| Compound | System | Functional | Remark | Segregation energy from the film's middle (negative if favorable) [eV per Ge] |
|---|---|---|---|---|
| a free-standing (-111) film of 6 cation layers cut from monoclinic (P21/c) ZrO2 | bare, doped with 1 Ge for Zr per 44 Å² cell, dopants in the outermost cation layer | r²SCAN on r²SCAN+rVV10 geometries | the same calculation in r2SCAN+rVV10 missed its lab check | -0.574 |